Simulation summary

## m-B3Ni4, slab: large
DFT (r2SCAN) results
r²SCAN ΔE_ads(H): -0.48 eV

## O7Sc2Si2 (No. 96)
hybrid DFT (HSE06) results
calculated VBM–CBM gap: 6.5 eV

## AgCuPd2 (No. 225)
DFT (r2SCAN) results
mean atomic volume: 15 Å3/atom

## CsCuHfS3 (No. 63)
DFT (r2SCAN) results
mean atomic volume: 24 Å3/atom

## ordered In0.25Al0.75Sb (No. 31), hydrogen in an interstitial position
r2SCAN, against HSE06's band edges results
donor level below the CBM: 0.92 eV
min(ET − EV, EC − ET) for the deepest defect level: 0.46 eV
acceptor level position above Ev: 0.46 eV
formation energy of H_i⁺ at the VBM: 1.46 eV

## C3F6N3Th2Y7 (No. 156)
DFT (r2SCAN) results
ΔEf: -2.4 eV/atom

## BiCu2BS4 (I-4), (102) surface
DFT (r2SCAN) results
surface formation energy: 0.1 J/m2

## FLaO12Rb2Sb4 (No. 148)
r2SCAN+rVV10 results
ΔEf: -2.1 eV/atom